[r²SCAN+rVV10] SnGe5 (space group P-1, No. 2), (-111) surface: surface energy = 1.13 J m⁻²
[r²SCAN+rVV10] Cd3GeTe4 (space group I-42m, No. 121), (102) surface: surface energy = 0.25 J m⁻²
[GGA-PBEsol] Nb2CoOsSn2 (space group I-42d), (112) surface, no spin: surface energy = 1.92 J m⁻²
[r²SCAN+rVV10] Sc3Nb2Bi3 (space group P63/mcm, No. 193), (10-10) surface: surface energy = 1.07 J m⁻²
[r²SCAN] SrSc2O4 (space group Cmcm), (130) surface: surface energy = 0.91 J m⁻²
[r²SCAN+U] Ge2MoO6 (space group Pbcn, No. 60), (101) surface: surface energy = 1.30 J m⁻²
[r²SCAN] Pt3Al7 (space group Im-3m, No. 229), (321) surface (remark: perhaps lowered by a distortion): surface energy = 1.47 J m⁻²
[r²SCAN] Sc2ZrTaOs4 (space group P4/mmm, No. 123), (113) surface: surface energy = 2.93 J m⁻²
[r²SCAN+U+rVV10] Cu2TaO4 (space group P-1), (010) surface: surface energy = 0.56 J m⁻²
[r²SCAN+U+rVV10] TiSnF8 (space group P21, No. 4), (101) surface: surface energy = 0.21 J m⁻²
[r²SCAN] Mo2N (space group P63/mmc, No. 194), (10-10) surface: surface energy = 2.87 J m⁻²
[r²SCAN] perovskite SrVO3, (211) surface: surface energy = 1.02 J m⁻²
[r²SCAN] Y3C2 (space group C2/m, No. 12), (40-1) surface: surface energy = 1.06 J m⁻²
[r²SCAN] NbW3Mo2 (space group Imma, No. 74), (332) surface: surface energy = 3.38 J m⁻²
[r²SCAN] MnPd15S16 (space group C2/m, No. 12), (10-1) surface: surface energy = 0.96 J m⁻²
[r²SCAN+rVV10] Lu2CdSe4 (space group Imma, No. 74), (013) surface: surface energy = 0.65 J m⁻²
[r²SCAN+rVV10] HgCd2F6 (space group P3112, No. 151), (0001) surface: surface energy = 0.57 J m⁻²
[r²SCAN] ScInB (space group P-3m1, No. 164), (0001) surface: surface energy = 0.51 J m⁻²
[r²SCAN+rVV10] Sr4Bi2Te (space group I-42d, No. 122), (211) surface (remark: perhaps lowered by a distortion): surface energy = 0.70 J m⁻²
[r²SCAN] Mn2Fe7Si3 (space group P-3m1), (10-10) surface: surface energy = 2.25 J m⁻²
[r²SCAN] Fe3Al3Si2 (space group P1, No. 1), (011) surface: surface energy = 1.78 J m⁻²
[r²SCAN] Pd3Ga (space group P63/mmc), (30-31) surface: surface energy = 1.36 J m⁻²
[r²SCAN] Nb4Co3NiSn4 (space group P-43m, No. 215), (310) surface, ISPIN = 1: surface energy = 2.23 J m⁻²
[r²SCAN] Ag8CuMg15Ga7SnS32 (space group P1, No. 1), (10-1) surface: surface energy = 0.58 J m⁻²
[r²SCAN] BaSrAlNbO6 (space group F-43m, No. 216), (100) surface: surface energy = 1.28 J m⁻²
[r²SCAN] BaSrTi2O6 (space group Fm-3m, No. 225), (211) surface (remark: may be polar): surface energy = 2.35 J m⁻²
[r²SCAN] ordered ZnI1.5Br0.5 (space group Cmc21, No. 36), (130) surface: surface energy = 0.12 J m⁻²
[r²SCAN] Ag15Ge2P15N32 (space group I-4, No. 82), (101) surface (remark: may be polar): surface energy = 1.25 J m⁻²
[GGA-PBEsol] Ta4GeC3 (space group P63/mmc, No. 194), (10-11) surface: surface energy = 2.35 J m⁻²
[r²SCAN] HfV2O7 (space group C2, No. 5), (201) surface: surface energy = 0.92 J m⁻²
[r²SCAN] ErScNi (space group Pmc21), (100) surface, no spin: surface energy = 1.30 J m⁻²
[r²SCAN] MnFe6Co (space group R-3m, No. 166), (12-38) surface: surface energy = 2.51 J m⁻²